{"compound": "ordered CaSe0.75S0.25", "space_group": "P4/mmm, No. 123", "method": "r2SCAN+rVV10", "mean Bader charge (Ca) [e]": 1.50, "mean Bader charge (Se) [e]": -1.49, "mean Bader charge (S) [e]": -1.54}
{"compound": "Sr2La6Cu3IrO16", "space_group": "C2/m, No. 12", "method": "r2SCAN+U", "electrons per atom (filled shells, La 5d)": 1.2, "band centre from the valence band top (filled shells, La 5d) [eV]": -3.35, "electrons per atom (filled shells, La 4f)": 0.2, "band centre from the valence band top (filled shells, La 4f) [eV]": -2.49, "electrons per atom (filled shells, Cu 3d)": 9.2, "band centre from the valence band top (filled shells, Cu 3d) [eV]": -4.13}
{"compound": "ScIrAl", "space_group": "P-62m", "system": "193Ir Mössbauer spectrum", "method": "DFT (r2SCAN)", "mean isomer shift against Ir metal [mm/s]": 1.96}
{"compound": "Li5TcN4", "space_group": "Pmmn, No. 59", "method": "DFT (r2SCAN)", "hole mass (along b) [m_e]": 1.6, "hole mass (along a) [m_e]": 1.8, "hole mass (along c) [m_e]": 5.3}
{"compound": "RbY(SO4)2", "space_group": "P-3", "method": "DFT (r2SCAN)", "field gradient Vzz (Rb) [×10²¹ V/m²]": 3.02, "field gradient's asymmetry (Rb)": 0.00, "quadrupole coupling size (Rb) [MHz]": 9.76, "highest NQR line (Rb) [MHz]": 4.88, "field gradient Vzz (Y) [×10²¹ V/m²]": -3.08, "field gradient's asymmetry (Y)": 0.00}
{"compound": "KAlPH", "space_group": "P63mc", "method": "DFT (r2SCAN)", "volume [Å³ per atom]": 20.3}
{"compound": "Nb6NiIr", "space_group": "Pm-3, No. 200", "method": "DFT (r2SCAN)", "calculated band gap with spin-orbit coupling [eV]": 0.00}
{"compound": "Rb3Mg2H7", "space_group": "I4/mmm", "method": "DFT (r2SCAN)", "mean electron mass [electron masses]": 0.94}
{"compound": "La4NiGa12", "space_group": "Im-3m", "method": "DFT (r2SCAN)", "electrons per atom (filled shells, Ga 4s)": 1.1, "band centre from the Fermi level (filled shells, Ga 4s) [eV]": -5.85, "electrons per atom (filled shells, Ga 4p)": 1.9, "band centre from the Fermi level (filled shells, Ga 4p) [eV]": -2.93}
{"compound": "CoGaSn", "space_group": "I4/mmm", "method": "DFT (r2SCAN)", "field gradient Vzz (Co) [×10²¹ V/m²]": -2.53, "field gradient's asymmetry (Co)": 0.02, "quadrupole coupling size (Co) [MHz]": 25.7, "highest NQR line (Co) [MHz]": 5.51, "field gradient Vzz (Ga) [×10²¹ V/m²]": 11.1, "field gradient's asymmetry (Ga)": 0.90}
{"compound": "CaMg3", "space_group": "P63/mmc, No. 194", "method": "DFT (r2SCAN)", "states at the Fermi level per eV per atom of its element (Ca 3d)": 0.80}
{"compound": "BiSnBS4", "space_group": "P21, No. 4", "method": "r2SCAN+rVV10", "mean Bader basin volume (Bi) [Å³]": 24.4, "mean Bader basin volume (Sn) [Å³]": 24.5, "mean Bader basin volume (B) [Å³]": 3.9, "mean Bader basin volume (S) [Å³]": 27.5}
{"compound": "ScNiSi2", "space_group": "Cmcm, No. 63", "method": "DFT (r2SCAN)", "mean Bader charge (Sc) [e]": 1.60, "mean Bader charge (Ni) [e]": -1.16, "mean Bader charge (Si) [e]": -0.22}
{"compound": "CaGaAl", "space_group": "P4/nmm", "method": "DFT (r2SCAN)", "plasma frequency [eV]": 3.20, "rms Fermi velocity [×10⁵ m/s]": 5.63, "resistivity times mean free path [×10⁻¹⁶ Ω m²]": 29.4, "lowest plasma frequency [eV]": 1.33, "highest plasma frequency [eV]": 3.80, "resistivity times mean free path along best axis [×10⁻¹⁶ Ω m²]": 21.6}
{"compound": "ordered Ba0.5Sr0.5In", "space_group": "Fm-3m, No. 225", "method": "DFT (r2SCAN)", "states at the Fermi level [per eV per atom]": 0.57}
{"compound": "Ba2InBi2", "space_group": "Cmc21, No. 36", "method": "r2SCAN+rVV10", "electrons per atom (filled shells, Ba 5p)": 6.0, "band centre from the Fermi level (filled shells, Ba 5p) [eV]": -14.49, "electrons per atom (filled shells, In 5s)": 1.4, "band centre from the Fermi level (filled shells, In 5s) [eV]": -5.40, "electrons per atom (filled shells, In 5p)": 2.0, "electrons per atom (filled shells, Bi 6s)": 1.8}